Calculated properties

Compound, Space group, System, Method, Remark, Result
gas-phase reaction AlH2(Me-amd) → AlH2 + Me-amd, -, "Me-amd: N,N'-dimethylacetamidinate", a collision-limit estimate on CCSD(T)//PBE0-D3(BJ) with Lindemann falloff, not checked against measurements; the program warned about an electronic state, upper-limit log10 k (k in s⁻¹) at 300 °C with 100 Pa of N2 as bath gas -28.4
Si(001)-2×1 with adsorbed H on all spectator sites, -, "band of the bend of GeH bonded to Ge and two Si (2 modes per cell) at the reacting site after the step NH3(g) → NH2* + H* (at the two atoms of one dimer (bare Ge and bare Ge)), 2.4 nm² cell", r2SCAN+rVV10, the product may have lower forms, harmonic vibrational frequency of the band's lowest mode 542 cm⁻¹; upper end of the band's harmonic frequency range 573 cm⁻¹; harmonic wavenumber ν̃ probed by a surface-normal electric field 542 cm⁻¹; harmonic vibrational frequency (E ∥ surface) 563 cm⁻¹
B1 magnesium monoxide, -, "N in an interstitial position, charge -1, no free-carrier scattering, 1e20 defects/cm³", r2SCAN + T-matrix and Boltzmann transport, "this method missed its lab check on dopants that give free carriers; the defect's scattering is probably a little low; rough, as an atom is too loosely held to be harmonic", average phonon-defect scattering rate at 2 THz due to force-constant changes only 13 ns⁻¹; average phonon-defect scattering rate at 3 THz due to force-constant changes only 290 ns⁻¹; average phonon-defect scattering rate at 4 THz due to force-constant changes only 130 ns⁻¹; average phonon-defect scattering rate at 6 THz due to force-constant changes only 140 ns⁻¹; average phonon-defect scattering rate at 8 THz due to force-constant changes only 200 ns⁻¹; average phonon-defect scattering rate at 12 THz due to force-constant changes only 220 ns⁻¹
amorphous SiO2 with 4.1 OH per nm², -, "reaction MoF6 → MoF5* + F* at a full inhibitor layer of trimethoxy(propyl)silane (bound by Si(nPr)(OMe)3 + H* → SiC5H13O2* + CH4O; 2.8 per nm²), 1.45 nm² cell", r2SCAN+rVV10, "an inhibitor lifts off the surface, over an unknown barrier; an unconfirmed saddle; includes a rearrangement of the surface; one patch of a glass that a learned potential made; the slab has a lower form", reacting Mo–O bond distance at the saddle point 2.28 angstrom; reacting F–Si bond distance at the saddle point 2.16 angstrom; reacting Mo–F bond distance at the saddle point 1.96 angstrom; reacting O–Si bond distance at the saddle point 1.75 angstrom
solid ScF3, Pm-3m, etch reaction ScF3(s) + 3 CH3OH(g) → Sc(OCH3)3(g) + 3 HF(g), RPBE//r2SCAN+rVV10, only r2SCAN+rVV10 has a lab check's verdict, ΔE_overall per atom removed 4.20 eV
amorphous gallium zinc oxide with an atomic Ga:Zn ratio of 5:1, -, "Ga atom (with a share of the trapped electrons; neighbours O at 1.83, 1.93 and 1.94 Å; nearest metal Ga at 2.58 Å; 1.51 Å from the defect) at an O vacancy (charge 0; the missing O was bonded to 3 Ga; nearest metals Ga at 1.4 Å, Ga at 1.5 Å, Ga at 2.1 Å, Ga at 3.2 Å and Ga at 3.3 Å)", r2SCAN ΔSCF, not checked against measurements; a learned potential made the glass, Ga 2p core-level binding energy shift relative to the Ga average in the defect-free film -0.49 eV
"Zn and Si co-doped wurtzite Al0.75Sc0.25N (8.33% and 8.33% of cation sites, respectively)", -, "stress-free, one quasi-random Al28Sc12Si4Zn4N48 cell", r2SCAN+rVV10, -, "ε_⊥(0) relative to c at fixed strain 9.52; ε_zz (static, z ∥ c) at constant strain 12.70"
second transition state in the aqueous oxidation of the Si-Si bond of Si(SiH3)2(OH)-SiH3 (a cluster model of silicon) by H2O2 with F⁻, -, "3 further explicit waters, etchant at 1 mol/L, its parts already together, multistep oxidation; at this point: Si-O forms, Si-Si breaks, O-O breaks and H transfer", B3LYP-D4/C-PCM, -, internuclear distance of the scissile Si–Si bond to the leaving group 2.412 angstrom; abs(ν_imag) 367 cm⁻¹; incipient Si–O bond length 2.592 angstrom; angle θ between the incipient bond and the bond to the leaving group (LG) 42 °